Computed values

When TiCr2Po4 (C2/m, No. 12) is calculated with Meep, on r2SCAN, the WGP ER (λ = 365 nm) is 26.4 dB and the transmittance of the wire-grid polariser at a wavelength of 365 nm is 66 %.
We ran Meep, on r2SCAN on HfZr2Ir3 (Immm, No. 71) and found that its WGP ER (λ = 365 nm) is 36.8 dB and its transmittance of the wire-grid polariser at a wavelength of 365 nm is 63 %.
We ran Meep, on r2SCAN+rVV10 on Dy4Ni2Hg5 (P2/m) and found that its WGP ER (λ = 365 nm) is 22.4 dB and its transmittance of the wire-grid polariser at a wavelength of 365 nm is 65 %.
When YIr2P (I4_1/amd, No. 141) is calculated with Meep, on r2SCAN, the WGP ER (λ = 365 nm) is 27.8 dB and the transmittance of the wire-grid polariser at a wavelength of 365 nm is 65 %.